Calculated properties

(0001)-oriented wurtzite Al0.67Sc0.33N between shorted (110)-oriented molybdenum electrodes, 8 cation planes thick, ordered alloy with zigzag chains of the rarer cation, bcc Mo strained to fit the film, abrupt single-domain model, with W in place of the metal of the electrode's first plane at its top interface, at the top electrode | PBEsol on r2SCAN+rVV10 geometries (remark: the same calculation in r2SCAN+rVV10 missed its lab check; includes any change in the interface's bonding) | change in the electron barrier on polarization switching (pointing away from the electrode minus toward it): -0.45 eV
(0001)-oriented wurtzite AlN between shorted (111)-oriented platinum electrodes, 8 cation planes thick, fcc Pt strained to fit the film, abrupt single-domain model, with 1/3 N added for each outermost cation at its top interface, at the top electrode | TASK on r2SCAN+rVV10 geometries (remark: the same calculation in r2SCAN+rVV10 missed its lab check; an electrode reconstructed; includes any change in the interface's bonding) | change in the electron barrier on polarization switching (pointing away from the electrode minus toward it): -0.45 eV
orthorhombic (Pca2_1) Hf0.5Zr0.5O2(001) ferroelectric capacitor with Mo(110) electrodes at zero bias, 8 cation planes thick, ordered alloy, bcc Mo strained to fit the film, single domain, polarization counted from cubic fluorite, with In in place of all the outermost cations and 1/2 O removed for each outermost cation at its top interface, at the bottom electrode | PBEsol on r2SCAN+rVV10 geometries (remark: the same calculation in r2SCAN+rVV10 missed its lab check; an interface reacted; includes any change in the interface's bonding) | change in the electron barrier on polarization switching (pointing away from the electrode minus toward it): 0.29 eV
TiN/o-Hf0.5Zr0.5O2/TiN stack in short circuit ((001)-oriented Pca2_1 film, Ti-terminated (111) electrodes), 8 cation planes thick, ordered alloy, rock-salt TiN strained to fit the film, single domain, polarization counted from cubic fluorite, with Si in place of all the outermost cations at its top interface, at the bottom electrode | PBEsol on r2SCAN+rVV10 geometries (remark: the same calculation in r2SCAN+rVV10 missed its lab check; an interface reacted; includes any change in the interface's bonding) | change in the electron barrier on polarization switching (pointing away from the electrode minus toward it): 0.47 eV
TiC/Zn0.67Mg0.33O/TiC stack in short circuit ((0001)-oriented wurtzite film, Ti-terminated (111) electrodes), monodomain film with 8 cation planes, chemically ordered with the minority cation in zigzag chains, lattice mismatch taken up by straining the rocksalt TiC | PBEsol with a finer k-mesh on r2SCAN+rVV10 geometries (remark: the same calculation in r2SCAN+rVV10 missed its lab check; the electrode is strained by up to 6.1%; an interface reacted; carriers spilled into the film in r2SCAN+rVV10, so barriers and fields reflect a pinned band edge, not the interface; includes any change in the interface's bonding) | change in the electron barrier on polarization switching (pointing away from the electrode minus toward it): -0.94 eV
TiN/o-HfO2/TiN stack in short circuit ((001)-oriented Pca2_1 film, Ti-terminated (111) electrodes), 8 cation planes thick, rock-salt TiN strained to fit the film, abrupt single-domain model, polarization counted from cubic fluorite, with 1/2 O removed and 1/2 F added for each outermost cation at its top interface, at the top electrode | RPBE on r2SCAN+rVV10 geometries (remark: the same calculation in r2SCAN+rVV10 missed its lab check; includes any change in the interface's bonding) | change in the electron barrier on polarization switching (pointing away from the electrode minus toward it): 0.31 eV
short-circuited Au(111)/HfO2(111)/Au(111) capacitor with the film in the ferroelectric Pca2_1 phase, 6 cation monolayers, single-domain state, abrupt contacts to face-centred cubic Au strained onto the film, P defined relative to centrosymmetric cubic fluorite | LDA on r2SCAN+rVV10 geometries (remark: the same calculation in r2SCAN+rVV10 missed its lab check; the electrode is strained by up to 7.7%; an electrode reconstructed; includes any change in the interface's bonding) | change in the electron barrier on polarization switching (pointing away from the electrode minus toward it): 0.51 eV
TiN/o-ZrO2/TiN stack in short circuit ((001)-oriented Pca2_1 film, Ti-terminated (111) electrodes), 8 cation planes thick, rock-salt TiN strained to fit the film, abrupt single-domain model, polarization counted from cubic fluorite, with 1 O removed for each outermost cation at its top interface, at the bottom electrode | PBEsol with a finer k-mesh on r2SCAN+rVV10 geometries (remark: the same calculation in r2SCAN+rVV10 missed its lab check; a band edge is near the Fermi level in r2SCAN+rVV10, so carriers may spill into the film; electrons in the film probably pin an interface's barrier; includes any change in the interface's bonding) | change in the electron barrier on polarization switching (pointing away from the electrode minus toward it): 0.47 eV
TiN/Al0.67Sc0.33N/TiN stack in short circuit ((0001)-oriented wurtzite film, Ti-terminated (111) electrodes), 8 cation planes thick, ordered alloy with zigzag chains of the rarer cation, rock-salt TiN strained to fit the film, single domain, with 1/3 F added for each outermost cation at its top interface, at the top electrode | PBEsol on r2SCAN+rVV10 geometries (remark: the same calculation in r2SCAN+rVV10 missed its lab check; the electrode is strained by up to 5.6%; an interface reacted; a band edge is near the Fermi level in r2SCAN+rVV10, so carriers may spill into the film; includes any change in the interface's bonding) | change in the electron barrier on polarization switching (pointing away from the electrode minus toward it): -0.92 eV
short-circuited capacitor of tetragonal P4mm BaTiO3(001) with TiN(001) electrodes, 17 cation planes thick, BaO-terminated, rock-salt TiN strained to fit the film, abrupt single-domain model | r2SCAN+rVV10 (remark: this method missed its lab check; the electrode is strained by up to 6.1%; carriers spilled into the film in r2SCAN+rVV10, so barriers and fields reflect a pinned band edge, not the interface; electrons in the film probably pin an interface's barrier; includes any change in the interface's bonding) | change in the electron barrier on polarization switching (pointing away from the electrode minus toward it): -0.47 eV
a shorted capacitor of polar (Pca21) Hf0.5Zr0.5O2 (001) between Si-ended CoSi2(001) electrodes, 8 cation planes thick, ordered alloy, fluorite-type CoSi2 strained to fit the film, abrupt single-domain model, polarization counted from cubic fluorite, with 1/2 H added for each outermost cation at its top interface, at the bottom electrode | PBEsol on r2SCAN+rVV10 geometries (remark: the same calculation in r2SCAN+rVV10 missed its lab check; the electrode is strained by up to 5.1%; includes any change in the interface's bonding) | change in the electron barrier on polarization switching (pointing away from the electrode minus toward it): -0.08 eV
shorted capacitor of wurtzite Al0.67Sc0.33N (0001) on Mo(110) and under Ti-ended TiN(111), 8 cation planes thick, ordered alloy with zigzag chains of the rarer cation, bcc Mo and rock-salt TiN strained to fit the film, abrupt single-domain model, at the top electrode | TASK on r2SCAN+rVV10 geometries (remark: the same calculation in r2SCAN+rVV10 missed its lab check; the top electrode is strained by up to 5.6%; includes any change in the interface's bonding) | change in the electron barrier on polarization switching (pointing away from the electrode minus toward it): -1.22 eV
a shorted capacitor of polar (Pca21) Hf0.5Zr0.5O2 (001) between W(110) electrodes, 8 cation planes thick, ordered alloy, bcc W strained to fit the film, abrupt single-domain model, polarization counted from cubic fluorite, with Sc in place of all the outermost cations and 1/2 O removed for each outermost cation at its top interface, at the bottom electrode | TASK on r2SCAN+rVV10 geometries (remark: the same calculation in r2SCAN+rVV10 missed its lab check; includes any change in the interface's bonding) | change in the electron barrier on polarization switching (pointing away from the electrode minus toward it): -0.70 eV
RuO2/o-Hf0.5Zr0.5O2/RuO2 stack in short circuit ((001)-oriented Pca2_1 film, O-terminated (100) electrodes), 8 cation planes thick, ordered alloy, rutile RuO2 strained to fit the film, abrupt single-domain model, polarization counted from cubic fluorite, with 1/2 O removed and 1/2 F added for each outermost cation at its top interface, at the top electrode | r2SCAN+rVV10 (remark: this method missed its lab check; an electrode reconstructed; sensitive to spin; includes any change in the interface's bonding) | change in the electron barrier on polarization switching (pointing away from the electrode minus toward it): 0.97 eV | effective screening length: 0.117 Å
orthorhombic (Pca2_1) HfO2(001) ferroelectric capacitor with Pt(111) electrodes at zero bias, 8 cation monolayers, single-domain state, abrupt contacts to face-centred cubic Pt strained onto the film, P defined relative to centrosymmetric cubic fluorite | RPBE on r2SCAN+rVV10 geometries (remark: the same calculation in r2SCAN+rVV10 missed its lab check; the electrode is strained by up to 6.2%; an electrode reconstructed; includes any change in the interface's bonding) | change in the electron barrier on polarization switching (pointing away from the electrode minus toward it): -0.54 eV
orthorhombic (Pca2_1) HfO2(001) ferroelectric capacitor with Mo(110) electrodes at zero bias, 8 cation planes thick, bcc Mo strained to fit the film, abrupt single-domain model, polarization counted from cubic fluorite, with 1/2 N added for each outermost cation at its top interface, at the top electrode | PBEsol with a finer k-mesh on r2SCAN+rVV10 geometries (remark: the same calculation in r2SCAN+rVV10 missed its lab check; includes any change in the interface's bonding) | change in the electron barrier on polarization switching (pointing away from the electrode minus toward it): 0.06 eV
shorted PbTiO3-based FeCAP (P4mm phase, (001) orientation) with Au(001) electrodes, 17 cation layers, TiO2-terminated, fcc Au electrodes clamped to the film's in-plane lattice, abrupt interfaces, single-domain state | PBEsol on r2SCAN+rVV10 geometries (remark: the same calculation in r2SCAN+rVV10 missed its lab check; the electrode is strained by up to 5.7%; sensitive to the k-mesh; a band edge is near the Fermi level in r2SCAN+rVV10, so carriers may spill into the film; includes any change in the interface's bonding) | change in the electron barrier on polarization switching (pointing away from the electrode minus toward it): 0.83 eV
thin-film GaN(0001) capacitor (wurtzite phase, NbO2-terminated SrNbO3(001) electrodes, short-circuited), 8 cation planes, cubic perovskite SrNbO3 adopting the film's in-plane lattice, monodomain film | RPBE on r2SCAN+rVV10 geometries (remark: the same calculation in r2SCAN+rVV10 missed its lab check; an interface reacted; sensitive to the k-mesh; includes any change in the interface's bonding) | change in the electron barrier on polarization switching (pointing away from the electrode minus toward it): -0.18 eV
ferroelectric orthorhombic (Pca2_1) Hf0.5Zr0.5O2(001) sandwiched between RuAl(110) electrodes under short-circuit conditions, 8 cation planes thick, ordered alloy, CsCl-type RuAl strained to fit the film, abrupt single-domain model, polarization counted from cubic fluorite, with 1/2 O removed and 1/2 F added for each outermost cation at its top interface, at the bottom electrode | PBEsol with a finer k-mesh on r2SCAN+rVV10 geometries (remark: the same calculation in r2SCAN+rVV10 missed its lab check; includes any change in the interface's bonding) | change in the electron barrier on polarization switching (pointing away from the electrode minus toward it): -0.03 eV
short-circuited Ir(111)/Hf0.5Zr0.5O2(111)/Ir(111) capacitor with the film in the ferroelectric Pca2_1 phase, 6 cation planes thick, ordered alloy, fcc Ir strained to fit the film, abrupt single-domain model, polarization counted from cubic fluorite, with 1/2 N added for each outermost cation at its top interface, at the bottom electrode | PBEsol with a finer k-mesh on r2SCAN+rVV10 geometries (remark: the same calculation in r2SCAN+rVV10 missed its lab check; includes any change in the interface's bonding) | change in the electron barrier on polarization switching (pointing away from the electrode minus toward it): -0.15 eV
a shorted capacitor of polar (Pca21) Hf0.5Zr0.5O2 (111) between Ru(0001) electrodes, 6 cation planes thick, ordered alloy, hcp Ru strained to fit the film, abrupt single-domain model, polarization counted from cubic fluorite, with V in place of all the outermost cations and 1/2 O added for each outermost cation at its top interface, at the top electrode | spin-polarized r2SCAN+rVV10 on geometries relaxed without spin (remark: the same calculation in r2SCAN+rVV10 missed its lab check; sensitive to spin; includes any change in the interface's bonding) | change in the electron barrier on polarization switching (pointing away from the electrode minus toward it): -0.76 eV
short-circuited Rh(111)/Hf0.5Zr0.5O2(111)/Rh(111) capacitor with the film in the ferroelectric Pca2_1 phase, 6 cation planes thick, ordered alloy, fcc Rh strained to fit the film, abrupt single-domain model, polarization counted from cubic fluorite, with 1/2 O removed and 1/2 F added for each outermost cation at its top interface, at the bottom electrode | r2SCAN+rVV10 (remark: this method missed its lab check; includes any change in the interface's bonding) | change in the electron barrier on polarization switching (pointing away from the electrode minus toward it): -0.15 eV | effective screening length: -0.020 Å
(0001)-oriented wurtzite Al0.67Sc0.33N between shorted (111)-oriented platinum electrodes, 8 cation planes thick, ordered alloy with zigzag chains of the rarer cation, fcc Pt strained to fit the film, abrupt single-domain model, with Ga in place of all the outermost cations at its top interface, at the bottom electrode | spin-polarized r2SCAN+rVV10 on geometries relaxed without spin (remark: the same calculation in r2SCAN+rVV10 missed its lab check; includes any change in the interface's bonding) | change in the electron barrier on polarization switching (pointing away from the electrode minus toward it): -0.43 eV
shorted capacitor of wurtzite Al0.67Sc0.33N (0001) on Pt(111) and under Hf-ended HfN(111), 8 cation planes thick, ordered alloy with zigzag chains of the rarer cation, fcc Pt and rock-salt HfN strained to fit the film, abrupt single-domain model, at the bottom electrode | PBEsol on r2SCAN+rVV10 geometries (remark: the same calculation in r2SCAN+rVV10 missed its lab check; a band edge may be pinned at the Fermi level; includes any change in the interface's bonding) | change in the electron barrier on polarization switching (pointing away from the electrode minus toward it): -0.57 eV